compound, space group, case, functional, remark, formation energy [eV]
Chevrel-phase Mo6Se8Sn, -, "V_Se^× center (3-fold site), 30 atoms per supercell, pure elements as reference", DFT (PBEsol), -, 2.73
Se10Sn4Ti, "P-3m1, #164", "H_i^× center, 45 atoms per supercell, pure elements as reference", OFR2, doubtful: it includes the strain energy of another functional's geometry, 0.77
Hf4SiC2, P21/m, "neutral Hf vacancy (3-fold site), 28-atom cell, from the pure elements", r2SCAN+SOC, doubtful: it includes the strain energy of another functional's geometry, 4.87
CdNa2O4Pb, "P2/m, #10", "V_Na^× center (site 2 of 2), 32 atoms per supercell, pure elements as reference", PET-OMat-S (machine-learned potential), -, 3.24
Ag5Pt7, "C2/m, #12", "V_Ag^× center (site 3 of 3), Ag-rich case, periodic cell with 36 atoms", DFT (PBEsol), -, 1.05
ordered AlP0.125As0.875, "R3, #146", "As_Al^× center (site 4 of 4), 64 atoms per supercell, pure elements as reference", DFT (LDA), doubtful: it includes the strain energy of another functional's geometry, 1.53
Hf4TaC3N2, Cm, "neutral Hf vacancy (site 2 of 4), 30-atom cell, from the pure elements", DFT (PBEsol), -, 5.77
Cd5Hg3Se6Te2, "P1, #1", "Hg_i^× center, 32 atoms per supercell, pure elements as reference", r2SCAN+SOC, doubtful: it includes the strain energy of another functional's geometry, 1.76
BaFe4Sb12, Im-3, "neutral Sb vacancy, 34-atom cell, from the pure elements", SevenNet-0 (machine-learned potential), -, 1.79
MgZn2O3, Pmn21, "neutral Mg-on-Zn antisite (site 2 of 2), 48-atom cell, from the pure elements", SevenNet-l3i5 (machine-learned potential), -, -2.33
MgPt4ScSi2, "Amm2, #38", "Sc_Pt^× center (site 1 of 2), 24 atoms per supercell, pure elements as reference", hybrid DFT (HSE06), doubtful: it includes the strain energy of another functional's geometry, 1.34
InNZr4, "P2/m, #10", "Zr_i^× center, 24 atoms per supercell, pure elements as reference", hybrid DFT (HSE06), doubtful: it includes the strain energy of another functional's geometry, 5.21
CuSc6Te2, "P-62m, #189", "Cu_Te^× center, 27 atoms per supercell, pure elements as reference", PET-OMAD-S (machine-learned potential), -, 2.93
Al2In2N3P, "P3m1, #156", "V_Al^× center (site 1 of 2), 32 atoms per supercell, pure elements as reference", PET-OMat-S (machine-learned potential), -, 5.11
Mo5NbW2, "I4/mmm, #139", "Mo_W^× center, 32 atoms per supercell, pure elements as reference", DFT (r2SCAN), -, 0.03
AgCu4In, "F-43m, #216", "V_Ag^× center, 24 atoms per supercell, pure elements as reference", rMS-RPBEl, doubtful: it includes the strain energy of another functional's geometry, 0.95